{"formula": "La3YO6", "sg": "Cm", "xc": "MACE-MPA-0+D3(BJ) (machine-learned potential)", "formation energy referenced to the C2/m phases of Y2O3 and La2O3 [meV/atom]": 16.12}